Computed values

- reaction AlF* + H* → Al* + HF* on Al-terminated D023-ZrAl3(110): RPBE//rev-vdW-DF2 (remark: a lower path, on which other bonds change too, may exist) E_a relative to separately adsorbed reactants 2.12 eV